{"formula": "(110) 3C-silicon carbide surface", "case": "H-terminated 12.3 Å slab", "xc": "rVV10", "electron affinity (EA) [eV]": 3.2}